When the hexagonal N2TiZr(11-20) surface in P-6m2 (7.6 Å film) is calculated with GGA-PBEsol, the electronic density of states near the Fermi level (within about 0.2 eV) is 0.560 states/eV per atom. We ran GGA-PBEsol on anti-CdI2-type tantalum hemicarbide and found that its formation energy per atom is -0.66 eV atom⁻¹. In experiments on it, the formation enthalpy is -197.5 kJ/mol, or -0.6823 eV/atom (298 K).